Calculations on NaLiO [Pnma] with HSE yield a calculated least direct gap of 5.43 eV.

Calculations on YU₂S₂ [R-3m, rhombohedral] with r²SCAN yield a formation energy of -1.6 eV/atom.

Calculations on In3GaBr4 [Pmm2] with r²SCAN+rVV10 yield a lowest optical vibration at Γ of -30 cm⁻¹ and a highest vibration at Γ, with the longitudinal shift of 160 cm⁻¹.

With r²SCAN, we obtain for Zr₂NiPd [Amm2, orthorhombic] a density of 8.08 g/cm³, an energy above competing phases of 28 meV/atom, a cohesive energy of 5.57 eV/atom and a states at Fermi level of 0.53 per eV per atom.

With r²SCAN, we obtain for BaPb2WO6 [P21/m] a density of 6.95 g/cm³, an energy above competing phases of 87 meV/atom and a cohesive energy of 5.41 eV/atom.

With PBE+U, we obtain for ZnFeO₂ [Pna2₁, orthorhombic] a formation energy of -1.6 eV/atom.

With r²SCAN, we obtain for Mn3Pt5Cu2 [P4/m] a density of 14.81 g/cm³, a cohesive energy of 5.13 eV/atom and a states at Fermi level of 0.354 per eV per atom.

Calculations on trigonal trimagnesium dibismuthide with HSE06 with spin-orbit coupling yield a band gap by HSE06 with spin-orbit coupling of 0.00 eV and an inversion energy by HSE06 (negative if inverted) of -0.17 eV.

Calculations on YbZn₂Sb₂ [P-3m1, trigonal] with r²SCAN+rVV10 yield a net magnetic moment of 0.0 μB/atom.

Calculations on manganite (manganese(III) oxide hydroxide) with a test of r²SCAN+U+rVV10's magnetic order (no splitting calculated) yield a mean altermagnetic splitting in HSE06 of 0.000 eV.

Calculations on Ca₄Pt₄CuAg [Pmmm, orthorhombic] with r²SCAN yield a density of 8.80 g/cm³, a cohesive energy of 4.59 eV/atom and a states at Fermi level of 0.30 per eV per atom.

With r²SCAN, we obtain for KAu₄Ga [Cmcm, orthorhombic] a volume of 22 Å³/atom.

With GGA-PBE, we obtain for RbLuBr₄ [P2/c, monoclinic] a calculated band gap of 4.4 eV.

With r²SCAN, we obtain for Li3ScIrO6 [C2] a net magnetic moment of 0.0 μB/atom.

With r²SCAN, we obtain for CuPdO₂ [I4₁22, tetragonal] a density of 7.24 g/cm³ and a cohesive energy of 4.13 eV/atom.

Calculations on BaNdRu2O6 [P4/mmm] with GGA-PBE yield a bulk modulus of 178 GPa.